First-principles data

orthorhombic Mn3Al4 [Immm, orthorhombic] by r²SCAN -> bulk modulus 73 GPa
orthorhombic Ag2AsSe3 [Imm2, orthorhombic] by r²SCAN+rVV10 -> volume 25 Å³/atom
HfTe4 [P21/m], (001) surface by r²SCAN -> ionization energy 4.6 eV
Nb2CuSi2 [Immm] by r²SCAN+rVV10 -> bulk modulus 202 GPa
tetragonal Ca3SnTe4 [P4/mmm, tetragonal] by Boltzmann equation in r²SCAN -> share of the lattice thermal conductivity that is tunnelling between modes at 300 K by the Boltzmann equation in r2SCAN 8.11 %, ratio of the best direction's lattice thermal conductivity to the worst's at 300 K by the Boltzmann equation in r2SCAN 2.05, lattice thermal conductivity in r2SCAN at 300 K in the worst direction 1.29 W/(m K), mean width of the phonons, as a share of their frequency, at 300 K by the Boltzmann equation in r2SCAN 3.95 %, mean lattice thermal conductivity at 300 K by the Boltzmann equation in r2SCAN 2.20 W/(m K)
monoclinic NaSi [C2/c, monoclinic] by HSE -> calculated band gap 1.7 eV
spinel Y2CdSe4, temperature: 300, grain: 50, mass of: Cd, mass: 24.3 by Boltzmann equation in r²SCAN+rVV10, with Cd's mass set to 24.3 -> mean lattice thermal conductivity at 300 K by the Boltzmann equation in r2SCAN, with one element's mass changed 4.81 W/(m K), lattice thermal conductivity in its best direction at 300 K by the Boltzmann equation in r2SCAN, with one element's mass changed 4.81 W/(m K), lattice thermal conductivity in its worst direction at 300 K by the Boltzmann equation in r2SCAN, with one element's mass changed 4.81 W/(m K), ratio of the best direction's lattice thermal conductivity to the worst's at 300 K by the Boltzmann equation in r2SCAN, with one element's mass changed 1.00, mean lattice thermal conductivity with one isotope of each element at 300 K by the Boltzmann equation in r2SCAN, with one element's mass changed 4.85 W/(m K), mean width of the phonons, as a share of their frequency, at 300 K by the Boltzmann equation in r2SCAN, with one element's mass changed 1.45 %
Zn2TeS [I-42d], temperature: 300 by r²SCAN -> lattice thermal conductivity along c at 300 K by the Boltzmann equation in r2SCAN 14.49 W/(m K)
monoclinic Hf5TiC5 [C2/m, monoclinic] by r²SCAN, with independent particles -> film's extinction coefficient k at 365 nm 1.98, film's refractive index n at 365 nm 2.53
Rb2HgSnTe4 [I-42m] by HSE -> calculated band gap 1.4 eV
tetragonal ScCoNiSi3 [I4/mmm, tetragonal], (114)-oriented surface, spin-unpolarized by r²SCAN -> work function 4.5 eV
MgHgSnSiP4 [I-4] by r²SCANh (remark: without LO-TO splitting) -> top optical phonon 472 cm-1